h-WO₃ (P6/mmm) was studied in r²SCAN, where its elastic tensor component C44 equals 64.14 GPa, its Poisson's ratio from the Hill-averaged bulk and shear moduli equals 0.242, its longitudinal acoustic velocity (polycrystalline average) equals 7.456 km s⁻¹, its transverse wave speed cT in a polycrystalline solid equals 4.352 km s⁻¹ and its θD^el equals 583.2 K. When WO3 (phase not stated) is measured, the Debye temperature is 380 K (1 to 55 K, calorimetric, heat capacity). SnGe₂N₄ (R3m) was studied in PET-MAD-S 1.6 (machine-learned potential), where its elastic tensor component C44 equals 118.4 GPa, its Poisson's ratio from the Hill-averaged bulk and shear moduli equals 0.247, its Vickers hardness (empirical model) equals 19.46 GPa, its longitudinal acoustic velocity (polycrystalline average) equals 7.459 km s⁻¹, its transverse wave speed cT in a polycrystalline solid equals 4.325 km s⁻¹ and its θD^el equals 642.2 K. Sc₂Sr₂CAs₂ (P6̄m2) was studied in SevenNet-l3i5 (machine-learned potential), where its elastic tensor component C44 equals 23.10 GPa, its Poisson's ratio from the Hill-averaged bulk and shear moduli equals 0.349, its longitudinal acoustic velocity (polycrystalline average) equals 4.703 km s⁻¹, its transverse wave speed cT in a polycrystalline solid equals 2.263 km s⁻¹ and its θD^el equals 259.1 K. Within PET-MAD-S 1.6 (machine-learned potential), Y2Al5N7 (R-3m) is found to have an elastic tensor component C44 of 142.2 GPa, a Poisson's ratio from the Hill-averaged bulk and shear moduli of 0.230, a longitudinal acoustic velocity (polycrystalline average) of 9.100 km s⁻¹, a transverse wave speed cT in a polycrystalline solid of 5.388 km s⁻¹ and a θD^el of 824.1 K. Within PET-OMat-S (machine-learned potential), β-Sn₃N₄ is found to have an elastic tensor component C44 of 20.18 GPa. Within optB88-vdW, Zn₂AsBr (R3m) (remark: doubtful) is found to have an elastic tensor component C44 of 7.90 GPa, a Poisson's ratio from the Hill-averaged bulk and shear moduli of 0.381, a longitudinal acoustic velocity (polycrystalline average) of 3.317 km s⁻¹, a transverse wave speed cT in a polycrystalline solid of 1.456 km s⁻¹ and a θD^el of 164.7 K. Sn₂Si₄CGe₅ (P3m1) was studied in PET-OMat-S (machine-learned potential), where its elastic tensor component C44 equals 33.84 GPa, its Poisson's ratio from the Hill-averaged bulk and shear moduli equals 0.300, its Vickers hardness (empirical model) equals 4.452 GPa, its longitudinal acoustic velocity (polycrystalline average) equals 4.796 km s⁻¹, its transverse wave speed cT in a polycrystalline solid equals 2.562 km s⁻¹ and its θD^el equals 302.6 K. Within SevenNet-l3i5+D3(BJ) (machine-learned potential), CdAg₂GeSe₄ (I4̄2m) is found to have an elastic tensor component C44 of 11.58 GPa, a Poisson's ratio from the Hill-averaged bulk and shear moduli of 0.418, a longitudinal acoustic velocity (polycrystalline average) of 3.365 km s⁻¹, a transverse wave speed cT in a polycrystalline solid of 1.262 km s⁻¹ and a θD^el of 143.5 K. Within MACE-MPA-0 (machine-learned potential), Ga4AlIn3As8 (R3m) is found to have an elastic tensor component C44 of 21.57 GPa, a Poisson's ratio from the Hill-averaged bulk and shear moduli of 0.310, a Vickers hardness (empirical model) of 3.721 GPa, a longitudinal acoustic velocity (polycrystalline average) of 4.232 km s⁻¹, a transverse wave speed cT in a polycrystalline solid of 2.221 km s⁻¹ and a θD^el of 249.8 K. Within MACE-MPA-0 (machine-learned potential), Pd₉PtFeMn (P3m1) is found to have an elastic tensor component C44 of 53.35 GPa. rock-salt VC was studied in GGA-PBE, where its elastic tensor component C44 equals 188.4 GPa, its Poisson's ratio from the Hill-averaged bulk and shear moduli equals 0.219, its longitudinal acoustic velocity (polycrystalline average) equals 10.06 km s⁻¹, its transverse wave speed cT in a polycrystalline solid equals 6.033 km s⁻¹ and its θD^el equals 955.9 K. Experiment gives it a Poisson's ratio of 0.22 (298 K). Cd₂AgAu (Fm3̄m) was studied in r2SCAN+D3(BJ), where its elastic tensor component C44 equals 56.38 GPa and its Poisson's ratio from the Hill-averaged bulk and shear moduli equals 0.413.